{"compound": "PbSiGe", "space_group": "Cm, No. 8", "method": "SevenNet-0 (machine-learned potential)", "remark": "doubtful: it relaxed to a cell whose proportions differ from the given one's by over 8%", "bulk modulus B_0 [GPa]": 43}
{"compound": "titanium orthosilicate", "space_group": "F-43m, No. 216", "method": "rigid-ion Morse (force field)", "bulk modulus B_0 [GPa]": 109}
{"compound": "ZrTiGe2Si2", "space_group": "F222", "method": "PET-OMat-S (machine-learned potential)", "bulk modulus B_0 [GPa]": 116}
{"compound": "Na2As2SnS6", "space_group": "P-3, No. 147", "method": "SevenNet-0 (machine-learned potential)", "bulk modulus B_0 [GPa]": 21}
{"compound": "ordered Hf0.25Zr0.5Ti0.25N", "space_group": "Cmme, No. 67", "method": "PET-MAD-S 1.6 (machine-learned potential)", "bulk modulus B_0 [GPa]": 220}
{"compound": "bismuth nickelate", "space_group": "R3c, No. 161", "method": "MACE-MPA-0 (machine-learned potential)", "remark": "doubtful: it relaxed to a cell whose proportions differ from the given one's by over 8%", "bulk modulus B_0 [GPa]": 136}
{"compound": "Ga5AlN6", "space_group": "Cm", "method": "PET-OMat-S (machine-learned potential)", "bulk modulus B_0 [GPa]": 172}
{"compound": "NiPt3GeSi3", "space_group": "Pm, No. 6", "method": "MACE-MPA-0 (machine-learned potential)", "bulk modulus B_0 [GPa]": 166}